First-principles data

According to r2SCAN on r2SCAN+rVV10 geometries, a surface Ir atom (bonded to 9 Ir, and to O of the adsorbate; 1.2 Å below the adsorbate-free surface's top heavy atom) beside intact adsorbed O3 on (2×2)-O_fcc/Ir(111) at θ_O = 0.25 (surface coverage 0.98 nm⁻²) (remark: at best metastable, as a reacted form is lower) has a ground-state partial charge on Ir from Bader analysis of 0.24 e and a Bader charge of Ir with the core hole (hole charge included) of 0.06 e.